{"formula": "BeZnSn₂As₄ (beryllium zinc tin arsenide)", "sg": "I4̄", "case": "O_As, at the defect's most favorable μ limit", "xc": "r2SCAN with HSE06 band edges", "remark": "further charges may be stable", "E_f(q = +1, EF = E_VBM) [eV]": 3.71, "E_f(q = 0, EF = E_VBM) [eV]": 4.04, "E_f(q = -1, EF = E_VBM) [eV]": 4.37, "E_f(q = -2, EF = E_VBM) [eV]": 5.56, "E_f(q = -3, EF = E_VBM) [eV]": 6.92}
{"formula": "ordered Mg₀.₅Hg₀.₅S", "sg": "P3m1", "case": "Mg_Hg, at the defect's most favorable μ limit", "xc": "r2SCAN with HSE06 band edges", "E_f(q = +2, EF = E_VBM) [eV]": 0.11, "E_f(q = 0, EF = E_VBM) [eV]": -0.10}
{"formula": "AgAuCl4", "sg": "C2/c", "case": "interstitial H, in the growth that favours it most", "xc": "r2SCAN+rVV10 with HSE06 band edges", "E_f(q = +1, EF = E_VBM) [eV]": -0.09, "E_f(q = -1, EF = E_VBM) [eV]": 2.52}
{"formula": "Ag₁₀Si₃S₁₁", "sg": "P1̄", "case": "V_S, 2i site at (0.28, 0.16, 0.61), under the growth conditions most favorable for the defect", "xc": "r2SCAN with HSE06 band edges", "remark": "further charges may be stable", "E_f(q = +2, EF = E_VBM) [eV]": 0.64, "E_f(q = +1, EF = E_VBM) [eV]": 1.54, "E_f(q = 0, EF = E_VBM) [eV]": 1.68}
{"formula": "Bi₂TeO₆", "sg": "P2₁/c", "case": "Sn_Bi, atomic chemical potentials pinned by the products of host decomposition", "xc": "r2SCAN with HSE06 band edges", "E_f(q = +1, EF = E_VBM) [eV]": -0.03, "E_f(q = 0, EF = E_VBM) [eV]": 2.59, "E_f(q = -1, EF = E_VBM) [eV]": 5.00}
{"formula": "HfS₂ (hafnium sulfide)", "sg": "R3̄m", "case": "Liᵢ, at the defect's most favorable μ limit", "xc": "r2SCAN+rVV10 with HSE06 band edges", "remark": "Its formation energy is below zero at every Fermi level, so either the crystal takes up this defect in bulk, or a competing phase that would limit it isn't listed", "E_f(q = +1, EF = E_VBM) [eV]": -1.92, "E_f(q = 0, EF = E_VBM) [eV]": -0.12}
{"formula": "HgCuAgSiS₄", "sg": "I4̄", "case": "Li_Hg, at the defect's most favorable μ limit", "xc": "r2SCAN with HSE06 band edges", "E_f(q = 0, EF = E_VBM) [eV]": 0.92, "E_f(q = -1, EF = E_VBM) [eV]": 0.98}
{"formula": "C7H14N2O4", "sg": "P-1", "case": "F on O's site, site 2i at 0.37 0.53 0.31, in equilibrium with the phases into which the crystal would decompose", "xc": "r2SCAN+rVV10 with HSE06 band edges", "E_f(q = +1, EF = E_VBM) [eV]": -1.97, "E_f(q = 0, EF = E_VBM) [eV]": 1.63, "E_f(q = -1, EF = E_VBM) [eV]": 6.19}